First-principles data

Hf2Se3 [P-31c], neutral V(Hf) (site 2 of 3), 40-atom simulation cell by r2SCAN -> average nearest-neighbor outward relaxation at the defect site 0.012 Å, greatest distance moved by any host atom 0.096 Å
BaSr2ZnF8 [P2/m], neutral Sr vacancy, 36-atom cell by r2SCAN -> average nearest-neighbor outward relaxation at the defect site 0.266 Å, greatest distance moved by any host atom 0.501 Å